First-principles data

- Ta3Ti2Ru7 [P-3m1]: r²SCAN density 11.91 g/cm³, mean distance to the nearest neighbour 2.626 Å, lattice constant a 5.176 Å, lattice constant c 8.087 Å, mean distance from Ti to its 6 nearest neighbours 2.966 Å, mean distance from Ta to its 6 nearest neighbours 2.810 Å
- Pd2Co2Ni2SiGe2 [Pm]: r²SCAN density 8.967 g/cm³, mean distance to the nearest neighbour 2.360 Å, lattice constant b 3.551 Å, β of the conventional cell 119.9 °, mean distance from Ge to its 9 nearest neighbours 2.476 Å, mean distance from Si to its 9 nearest neighbours 2.427 Å
- Fe8Co4Si3Ge [P-43m]: PBEsol density 8.122 g/cm³, mean distance to the nearest neighbour 2.395 Å, lattice constant a 5.557 Å, mean distance from Ge to its 8 nearest neighbours 2.430 Å, mean distance from Si to its 8 nearest neighbours 2.399 Å
- ZrNbSn2Te4Se4 [Pm]: r²SCAN+D3(BJ) density 5.982 g/cm³, mean distance to the nearest neighbour 2.720 Å, lattice constant a 6.995 Å, lattice constant b 3.795 Å, lattice constant c 13.05 Å, β of the conventional cell 90.54 °
- Co4Se3S5 [R3]: r²SCAN density 6.035 g/cm³, mean distance to the nearest neighbour 2.301 Å, lattice constant a 7.870 Å, lattice constant c 9.740 Å, mean distance from S to its 4 nearest neighbours 2.310 Å, mean distance from Se to its 4 nearest neighbours 2.368 Å
- Hf7Ta [Im-3m]: r²SCAN density 13.81 g/cm³, mean distance to the nearest neighbour 3.034 Å, lattice constant a 7.006 Å, mean distance from Ta to its 8 nearest neighbours 3.034 Å, mean distance from Hf to its 8 nearest neighbours 3.034 Å
- Ba4SnPbBi5 [Pm]: r²SCAN density 7.475 g/cm³, mean distance to the nearest neighbour 3.274 Å, lattice constant a 8.325 Å, lattice constant b 5.154 Å, lattice constant c 9.980 Å, β of the conventional cell 95.03 °
- LiCd2GaSeS3 [Cm]: PBEsol density 4.276 g/cm³, mean distance to the nearest neighbour 2.388 Å, lattice constant a 8.179 Å, lattice constant b 8.194 Å, lattice constant c 6.846 Å, β of the conventional cell 126.2 °
- Hf2Ni2AlAs [I-42d]: HSE06 density 9.567 g/cm³, mean distance to the nearest neighbour 2.524 Å, lattice constant a 5.837 Å, lattice constant c 11.74 Å, mean distance from As to its 4 nearest neighbours 2.515 Å
- VGeO4 [I4_1md]: r²SCAN density 5.413 g/cm³, mean distance to the nearest neighbour 1.884 Å, lattice constant a 6.243 Å, lattice constant c 5.906 Å, mean distance from Ge to its 6 nearest neighbours 1.894 Å, mean distance from V to its 6 nearest neighbours 1.930 Å
- BaSbAsP [Cm]: HSE06 density 5.118 g/cm³, mean distance to the nearest neighbour 2.607 Å, lattice constant a 12.17 Å, lattice constant b 8.307 Å, lattice constant c 5.121 Å, β of the conventional cell 113.8 °
- ordered Cs1.5Rb0.5CdPb [Pm]: HSE06 density 4.870 g/cm³, mean distance to the nearest neighbour 3.464 Å, lattice constant a 7.413 Å, lattice constant b 7.080 Å, lattice constant c 7.634 Å, β of the conventional cell 107.0 °
- ordered Pt2ZnSi0.25Ge0.75 [Cm]: r²SCAN density 12.95 g/cm³, mean distance to the nearest neighbour 2.495 Å, lattice constant a 10.96 Å, lattice constant b 7.509 Å, lattice constant c 8.449 Å, β of the conventional cell 130.3 °
- KNa2YBr6 [R3]: HSE06 density 3.194 g/cm³, mean distance to the nearest neighbour 2.879 Å, lattice constant a 7.550 Å, lattice constant c 20.64 Å, mean distance from Br to its 4 nearest neighbours 3.041 Å
- ordered FrAg2CuTe0.5S1.5 [Cm]: r²SCAN density 5.163 g/cm³, mean distance to the nearest neighbour 2.500 Å, lattice constant a 16.62 Å, lattice constant b 5.968 Å, lattice constant c 9.597 Å, β of the conventional cell 123.9 °
- ordered LiGaSTe0.25Se0.75 [P1]: HSE06 density 3.707 g/cm³, mean distance to the nearest neighbour 2.370 Å, lattice constant a 6.702 Å, lattice constant b 6.758 Å, lattice constant c 8.189 Å, mean distance from Te to its 4 nearest neighbours 2.644 Å
- K10PdPtAg2O4 [I4/mmm]: r²SCAN density 3.095 g/cm³, mean distance to the nearest neighbour 2.568 Å, lattice constant a 7.525 Å, lattice constant c 18.42 Å, mean distance from Pt to its 2 nearest neighbours 2.048 Å, mean distance from Pd to its 2 nearest neighbours 2.056 Å
- Pd2Cu2Ag3 [Cm]: r²SCAN density 10.48 g/cm³, mean distance to the nearest neighbour 2.720 Å, lattice constant a 8.892 Å, lattice constant b 3.836 Å, lattice constant c 6.225 Å, β of the conventional cell 98.16 °
- Ti3Rh6SnGe2 [Immm]: r²SCAN density 9.741 g/cm³, mean distance to the nearest neighbour 2.634 Å, lattice constant a 4.010 Å, lattice constant b 7.217 Å, lattice constant c 12.07 Å, mean distance from Sn to its 12 nearest neighbours 2.801 Å
- RhAsSe [P213]: HSE06 density 8.175 g/cm³, mean distance to the nearest neighbour 2.428 Å, lattice constant a 5.931 Å, mean distance from Se to its 4 nearest neighbours 2.476 Å; vs lab value: RhAsSe (pyrite-type derivative): density 8.16 g/cm³ (298 K, X-ray density)
- Nb4VTl [Amm2]: r²SCAN density 9.674 g/cm³, mean distance to the nearest neighbour 2.738 Å, lattice constant a 3.411 Å, lattice constant b 4.702 Å, lattice constant c 13.42 Å, mean distance from V to its 2 nearest neighbours 2.672 Å
- ordered Sr0.5Ca1.5GeO4 [Amm2]: HSE06 density 4.753 g/cm³, mean distance to the nearest neighbour 2.007 Å, lattice constant a 5.319 Å, lattice constant b 5.318 Å, lattice constant c 11.89 Å, mean distance from Ca to its 9 nearest neighbours 2.570 Å
- ordered BaSi0.25Ge0.75N2 [P-4]: HSE06 density 6.153 g/cm³, mean distance to the nearest neighbour 2.056 Å, lattice constant a 5.713 Å, lattice constant c 7.503 Å, mean distance from Si to its 4 nearest neighbours 1.768 Å, mean distance from Ge to its 4 nearest neighbours 1.867 Å
- ordered SrTe1.5Se1.5 [Cm]: HSE06 density 5.664 g/cm³, mean distance to the nearest neighbour 2.769 Å, lattice constant a 10.65 Å, lattice constant b 10.65 Å, lattice constant c 4.110 Å, β of the conventional cell 90.59 °
- Zr4CoNi3Ge4 [I-42m]: PBEsol density 8.018 g/cm³, mean distance to the nearest neighbour 2.530 Å, lattice constant a 5.363 Å, lattice constant c 12.82 Å, mean distance from Co to its 12 nearest neighbours 2.641 Å, mean distance from Ni to its 12 nearest neighbours 2.644 Å
- SrO3 [Aea2]: r²SCAN density 3.934 g/cm³, mean distance to the nearest neighbour 1.726 Å, lattice constant a 5.883 Å, lattice constant b 6.540 Å, lattice constant c 5.951 Å, mean distance from O to its nearest neighbour 1.462 Å
- ordered Co4Zn0.5Cd0.5Si3 [R3]: PBEsol density 7.499 g/cm³, mean distance to the nearest neighbour 2.295 Å, lattice constant a 6.258 Å, lattice constant c 16.02 Å, mean distance from Zn to its 13 nearest neighbours 2.570 Å, mean distance from Cd to its 13 nearest neighbours 2.632 Å
- ordered Zn4Al0.5Ga0.5 [C2/m]: PBEsol density 7.009 g/cm³, mean distance to the nearest neighbour 2.672 Å, lattice constant a 23.07 Å, lattice constant b 2.765 Å, lattice constant c 4.607 Å, β of the conventional cell 92.24 °
- Fr4HgAsP [P2_1/m]: HSE06 density 5.767 g/cm³, mean distance to the nearest neighbour 3.167 Å, lattice constant a 10.40 Å, lattice constant b 6.403 Å, lattice constant c 11.09 Å, β of the conventional cell 110.8 °
- ordered Ba0.5Sr0.5Zr0.5Ti0.5O3 [F-43m]: PBEsol density 5.777 g/cm³, mean distance to the nearest neighbour 2.154 Å, lattice constant a 8.087 Å, mean distance from Ba to its 12 nearest neighbours 2.860 Å, mean distance from Sr to its 12 nearest neighbours 2.860 Å
- MgMnIn4Se7S [Cm]: PBEsol density 5.367 g/cm³, mean distance to the nearest neighbour 2.602 Å, lattice constant a 13.53 Å, lattice constant b 7.957 Å, lattice constant c 7.873 Å, β of the conventional cell 124.9 °
- Ni2AlSi3 [C222_1]: r²SCAN density 4.898 g/cm³, mean distance to the nearest neighbour 2.375 Å, lattice constant a 5.461 Å, lattice constant b 10.38 Å, lattice constant c 5.470 Å, mean distance from Si to its 4 nearest neighbours 2.387 Å